compound	case	theory	remark	isotropic ²⁷Al HFCC [MHz]	²⁷Al dipolar hyperfine coupling b (A_∥ = a_iso + 2b) [MHz]
corundum (Al2O3)	interstitial Fe atom, charge -1, spin 1/2, about C1 symmetry, nucleus: Al with 4 O at 1.79 to 2.04 Å and 1 Fe at 2.16 Å, 2.16 Å from the atom with the most spin	PBEsol on HSE06 geometries	this charge is never the stable one; the isotropic part lacks core polarization	-142	-3.07
AlN	As incorporated on the N sublattice, charge +3, spin 1/2, about C1 symmetry, nucleus: Al with 4 N at 1.87 to 1.97 Å, 3.13 Å from the atom with the most spin	PBEsol on HSE06 geometries	the isotropic part lacks core polarization	11.1	1.32